Simulation summary

r2SCAN predicts that interstitial F in Ta4N3 in I4/mmm (most stable site, F next to 5 Ta and 3 N) has a ħω_min of the three F normal modes (frozen host) of 24 meV, a second-lowest of the three local vibrational mode energies of F (host atoms fixed) of 31 meV and a highest vibrational mode energy ħω of F (host atoms fixed) of 68 meV.